DFT results

With SevenNet-0+D3(BJ) (machine-learned potential), we obtain for neutral V_Br in trigonal Rb₂NaRhBr₆ (space group No. 164) (30 atoms per supercell, pure elements as reference) an energy of formation of 1.40 eV.